DFT results

Compound & Space group & Theory & Remark & Energy of mixing from ScTaO4 and ScNbO4 in the Cmmm structure [meV/atom] \\
\hline
orthorhombic Sc$_{2}$TaNbO$_{8}$ & No. 71 & MS-PBEl & doubtful: the cell and its end members may not have kept one structure & -0.003 \\